First-principles data

| formula | space group | system | functional | result |
|---|---|---|---|---|
| SnCoAg<sub>2</sub>S<sub>4</sub> | I-4, no. 82 | (001) biaxial strain, ε = -1% | PBEsol+DMFT | largest persistent d-electron local moment in the paramagnet 2.774 μB; largest equal-time local magnetic moment of any d shell 2.830 μB |
| Ru<sub>3</sub>Ta<sub>4</sub> | P6/mmm, no. 191 | - | PBEsol+DMFT | largest persistent d-electron local moment in the paramagnet 0.204 μB; largest equal-time local magnetic moment of any d shell 1.558 μB; quasiparticle mass enhancement factor m*/m<sub>b</sub> 1.139 |
| Co<sub>3</sub>NbSi<sub>2</sub> | P4/mmm, no. 123 | - | PBEsol+DMFT | largest persistent d-electron local moment in the paramagnet 0.222 μB; largest equal-time local magnetic moment of any d shell 1.721 μB; quasiparticle mass enhancement factor m*/m<sub>b</sub> 1.433 |
| MnCo2Pt8 | C2/m | - | PBEsol+DMFT | largest persistent d-electron local moment in the paramagnet 3.809 μB; largest equal-time local magnetic moment of any d shell 3.936 μB |
| NiPtCo<sub>2</sub> | Pmma, no. 51 | at p = 8 GPa | PBEsol+DMFT | largest persistent d-electron local moment in the paramagnet 0.842 μB; largest equal-time local magnetic moment of any d shell 1.641 μB; quasiparticle mass enhancement factor m*/m<sub>b</sub> 2.134 |
| CuPdPTe<sub>2</sub> | Cmc2<sub>1</sub>, no. 36 | - | PBEsol+DMFT | largest persistent d-electron local moment in the paramagnet 0.030 μB; largest equal-time local magnetic moment of any d shell 0.859 μB; quasiparticle mass enhancement factor m*/m<sub>b</sub> 1.013 |
| PtNi<sub>4</sub>Co<sub>2</sub>Mn | Fmm2, no. 42 | - | PBEsol+DMFT | largest persistent d-electron local moment in the paramagnet 3.638 μB; largest equal-time local magnetic moment of any d shell 3.781 μB |
| Mn<sub>3</sub>Zn<sub>3</sub>Se<sub>2</sub>Te<sub>4</sub> | P3m1, no. 156 | - | PBEsol+DMFT | largest persistent d-electron local moment in the paramagnet 4.759 μB; largest equal-time local magnetic moment of any d shell 4.784 μB |
| Co<sub>5</sub>Hf | F-43m, no. 216 | - | PBEsol+DMFT | largest persistent d-electron local moment in the paramagnet 1.473 μB; largest equal-time local magnetic moment of any d shell 1.807 μB |
| MoHf<sub>4</sub> | R-3m, no. 166 | - | PBEsol+DMFT | largest persistent d-electron local moment in the paramagnet 0.051 μB; largest equal-time local magnetic moment of any d shell 1.703 μB; quasiparticle mass enhancement factor m*/m<sub>b</sub> 1.024 |
| WCoFe6 | Fmmm | - | PBEsol+DMFT | largest persistent d-electron local moment in the paramagnet 0.667 μB; largest equal-time local magnetic moment of any d shell 1.942 μB; quasiparticle mass enhancement factor m*/m<sub>b</sub> 1.828 |
| Heusler FeCo2Ge | Fm-3m | - | PBEsol+DMFT | largest persistent d-electron local moment in the paramagnet 2.537 μB; largest equal-time local magnetic moment of any d shell 2.733 μB |
| RuNiF<sub>6</sub> | P312, no. 149 | - | PBEsol+DMFT | largest persistent d-electron local moment in the paramagnet 1.910 μB; largest equal-time local magnetic moment of any d shell 2.091 μB |
| PtNi3Ge2 | P4mm | - | PBEsol+DMFT | largest persistent d-electron local moment in the paramagnet 0.032 μB; largest equal-time local magnetic moment of any d shell 0.982 μB; quasiparticle mass enhancement factor m*/m<sub>b</sub> 1.218 |
| BaEr2MnO5 | Immm | - | PBEsol+DMFT | largest persistent d-electron local moment in the paramagnet 4.679 μB; largest equal-time local magnetic moment of any d shell 4.713 μB |
| Pt<sub>2</sub>TiSe<sub>3</sub>Te<sub>3</sub> | P31m, no. 157 | - | PBEsol+DMFT | largest persistent d-electron local moment in the paramagnet 0.065 μB; largest equal-time local magnetic moment of any d shell 1.496 μB |
| VZrRuN<sub>2</sub> | R3m, no. 160 | with the lattice vectors of RuZrNbN<sub>2</sub> | PBEsol+DMFT | largest persistent d-electron local moment in the paramagnet 1.558 μB; largest equal-time local magnetic moment of any d shell 2.312 μB; quasiparticle mass enhancement factor m*/m<sub>b</sub> 2.777 |
| RuLaBa<sub>2</sub>O<sub>6</sub> | R-3, no. 148 | uniaxially strained by +0.8% along [1-100] | PBEsol+DMFT | largest persistent d-electron local moment in the paramagnet 2.386 μB; largest equal-time local magnetic moment of any d shell 2.699 μB |
| NiKO<sub>6</sub>I | P312, no. 149 | uniaxially strained by -1.2% along [0001] | PBEsol+DMFT | largest persistent d-electron local moment in the paramagnet 0.015 μB; largest equal-time local magnetic moment of any d shell 1.177 μB |
| VGaF3 | Pm-3m | - | PBEsol+DMFT | largest persistent d-electron local moment in the paramagnet 2.949 μB; largest equal-time local magnetic moment of any d shell 2.990 μB |
| Al<sub>2</sub>Ni | Fm-3m, no. 225 | with the lattice vectors of PdAl<sub>2</sub> | PBEsol+DMFT | largest persistent d-electron local moment in the paramagnet 0.025 μB; largest equal-time local magnetic moment of any d shell 0.950 μB; quasiparticle mass enhancement factor m*/m<sub>b</sub> 1.088 |
| Al<sub>3</sub>Co<sub>4</sub>Nb | I4/mmm, no. 139 | (001) biaxial strain, ε = -1% | PBEsol+DMFT | largest persistent d-electron local moment in the paramagnet 0.335 μB; largest equal-time local magnetic moment of any d shell 1.700 μB; quasiparticle mass enhancement factor m*/m<sub>b</sub> 1.644 |
| In<sub>4</sub>CuCo<sub>3</sub> | P3m1, no. 156 | - | PBEsol+DMFT | largest persistent d-electron local moment in the paramagnet 1.357 μB; largest equal-time local magnetic moment of any d shell 1.754 μB; quasiparticle mass enhancement factor m*/m<sub>b</sub> 4.061 |
| CuNiLa<sub>2</sub>Ge<sub>2</sub> | P-6m2, no. 187 | - | PBEsol+DMFT | largest persistent d-electron local moment in the paramagnet 0.072 μB; largest equal-time local magnetic moment of any d shell 1.021 μB; quasiparticle mass enhancement factor m*/m<sub>b</sub> 1.115 |